Compound	Symmetry	Method	V 3d PDOS at E_F (states/eV/V atom)	Pd 4d PDOS at E_F (states/eV/Pd atom)	Pt 5d PDOS at E_F (states/eV/Pt atom)
VPdPt	Imm2	r2SCAN meta-GGA	0.93	0.23	0.24